Calculated properties

With PBEsol on HSE06 geometries, we obtain for an oxygen–tin defect pair (O$_{i}$–Sn$_{Ga}$) in β-gallium sesquioxide [C2/m, no. 12] (charge 0, spin 1/2, on the Ga site with 6 O at a mean 2.00 Å, about C1 symmetry, nucleus: Ga with 5 O at 1.83 to 2.22 Å, 2.22 Å from the atom with the most spin) (remark: this charge is never the stable one; the isotropic part lacks core polarization) an A$_{iso}$(⁶⁹Ga) of -47.4 MHz and a dipolar hyperfine coupling T(⁶⁹Ga) (A∥ = A$_{iso}$ + 2T) of -0.76 MHz.

Calculations on manganese on the gallium site (Mn$_{Ga}$) in GaN (gallium mononitride) (charge +1, spin 3/2, about Cs symmetry, nucleus: Ga with 4 N at 1.93 to 2.02 Å, 3.18 Å from the atom with the most spin) with DD-PBE0 on HSE06 geometries (remark: the isotropic part lacks core polarization) yield an A$_{iso}$(⁶⁹Ga) of 19.2 MHz and a dipolar hyperfine coupling T(⁶⁹Ga) (A∥ = A$_{iso}$ + 2T) of 1.08 MHz.